tantalum nitride (#187), WC-type, uniaxial tension along [2-1-13], other stress components relaxed
functional: DFT-PBEsol
true tensile stress (at 1% tensile strain): 5.99 GPa
true tensile stress (at 2.5% tensile strain): 14.1 GPa
true tensile stress (at 5% tensile strain): 25.7 GPa
true tensile stress (at 7.5% tensile strain): 34.6 GPa
true tensile stress (at 10% tensile strain): 41.3 GPa
true tensile stress (at 12.5% tensile strain): 45.7 GPa

2H-aluminum nitride, Ti_{Al} center, defect charge -1, spin moment 2 μ_B, concentration 1·10²⁰ cm⁻³, neglecting scattering by free electrons and holes
functional: r2SCAN + T-matrix and Boltzmann transport
remark: this method missed its lab check on dopants that give free carriers; the defect's scattering is probably a little low; leaves out scattering by the defect's spin or reorientation
mean phonon-defect scattering rate (2 THz): 0.83 ns⁻¹
mean phonon-defect scattering rate (3 THz): 15 ns⁻¹
mean phonon-defect scattering rate (4 THz): 130 ns⁻¹
mean phonon-defect scattering rate (6 THz): 170 ns⁻¹
mean phonon-defect scattering rate (8 THz): 100 ns⁻¹
mean phonon-defect scattering rate (12 THz): 94 ns⁻¹

monoclinic ZrO2 (P21/c), As on O's site, on the O site with 3 Zr neighbours at a mean 2.09 Å, net spin 0 μB at charge +1 and 1 μB at charge 0, in a metastable form at charge +1
functional: HISS
remark: it has rearranged away from the named sites; a lower electronic state was found; one charge is never the lowest (negative U); the host also self-traps holes; such values missed their lab check
vertical emission energy if radiative (hole capture at charge 0): 2.39 eV
vertical photoionization energy (hole release from charge +1): 5.95 eV

amorphous Ga-Zn oxide (Ga:Zn = 1:2), O atom (neighbours Zn at 1.93 Å (which has 4 O), Zn at 1.98 Å (4 O), Zn at 2.00 Å (4 O), Zn at 2.02 Å (4 O); 3.18 Å from the defect) at an O vacancy (charge +1; the missing O was bonded to 1 Ga and 2 Zn; nearest metals Ga at 1.6 Å, Zn at 1.9 Å, Zn at 2.1 Å, Ga at 2.9 Å and Zn at 3.4 Å)
functional: LAK on r2SCAN geometries
remark: not checked against measurements; a learned potential made the glass; this form is never the stable one in HSE06
isotropic ¹⁷O hyperfine coupling: -30.3 MHz
principal ¹⁷O hyperfine value (smallest in size): -21.7 MHz
principal ¹⁷O hyperfine value (middle in size): -21.8 MHz
principal ¹⁷O hyperfine value (largest in size): -47.4 MHz

hafnon (hafnium silicate), K_{Si} center
functional: r2SCAN with HSE06 band edges
highest stable charge: 3 e
lowest stable charge: -3 e

anatase (titanium dioxide), Fe_{Ti} center, net magnetization 3 μB (q = +1), 4 μB (q = 0)
functional: DFT-HSE06
remark: the same atoms are lower as another defect; such values missed their lab check
emission width at 0 K (electron capture at charge +1): 0.67 eV

gaseous Zn(dmae)2, name: bis(2-dimethylaminoethoxo)zinc
functional: G0W0@ωB97X-D3(BJ)//ωB97X-D3(BJ)
remark: not checked against measurements
binding energy of occupied level 26 (counted from the highest, with levels of like energy grouped): 20.9 eV
binding energy of occupied level 27 (counted from the highest, with levels of like energy grouped): 23.4 eV
binding energy of occupied level 28 (counted from the highest, with levels of like energy grouped): 23.6 eV
binding energy of occupied level 29 (counted from the highest, with levels of like energy grouped): 28.5 eV
binding energy of occupied level 30 (counted from the highest, with levels of like energy grouped): 29.3 eV

ordered Hf₀.₅Zr₀.₅O₂ (#7), V_{O}-Y_{Hf} associate, alloy with ordered site occupancies, energetically preferred defect structure taken separately for each charge
functional: DD-r2SCAN
remark: the supercell may bias an open shell's anisotropy; not checked against measurements
slope of the formation energy with tensile biaxial strain in the (001) plane (charge 0): -65 meV/%
slope of the formation energy with tensile strain under uniaxial stress along [100] (charge 0): -19 meV/%